Calculated properties

compound  symmetry  system  expt.  method  remark  DOS near E_F (about ±0.2 eV) [states/eV per atom]  degree of spin polarisation around E_F [%]  largest single-site spin moment (m_max) [μB]
Ni3Co  P63/mmc  -1.2% biaxial strain in the (0001) plane  unstrained Ni3Co (Fm-3m): ordered moment = 1.9 μB (for Co, neutron diffraction)  HISS  doubtful: the run may have ended in a false, metastable or unconverged electronic or spin state  0.439  -61.01  2.275